NiSbS (P213) was studied in PBE, where its density equals 6.67 g/cm³, its energy above competing phases equals -20 meV/atom, its cohesive energy equals 3.82 eV/atom and its states at Fermi level equals 0.449 per eV per atom. As measured, it has a density of 6.6 g/cm³ (ullmannite).
Within r2SCAN+rVV10, (N₄H₄)(Cl₂)₂ (P1̄) is found to have a density of 2.00 g/cm³, an energy above competing phases of 386 meV/atom and a cohesive energy of 2.87 eV/atom.
FeNiP (Pnma) was studied in r2SCAN, where its density equals 7.41 g/cm³, its energy above competing phases equals 95 meV/atom, its cohesive energy equals 4.57 eV/atom and its states at Fermi level equals 0.36 per eV per atom.
MgMnFeF₆ (C2/m) was studied in r2SCAN+U, where its density equals 3.80 g/cm³ and its energy above competing phases equals 7 meV/atom.
cubic perovskite RbCrF₃ was studied in r2SCAN, where its density equals 4.41 g/cm³, its energy above competing phases equals 72 meV/atom, its cohesive energy equals 4.23 eV/atom and its states at Fermi level equals 0.19 per eV per atom.
Within r2SCAN, NaSbO (P2₁/m) is found to have a density of 4.76 g/cm³, an energy above competing phases of 121 meV/atom, a cohesive energy of 3.35 eV/atom and a states at Fermi level of 0.02 per eV per atom.
Ca₂BeSi₃ (P6/mmm) was studied in r2SCAN, where its density equals 2.45 g/cm³, its cohesive energy equals 4.13 eV/atom and its states at Fermi level equals 0.29 per eV per atom.
Within r2SCAN, 4H hexagonal perovskite BaCrO₃ is found to have a density of 6.16 g/cm³, an energy above competing phases of 41 meV/atom and a cohesive energy of 5.45 eV/atom.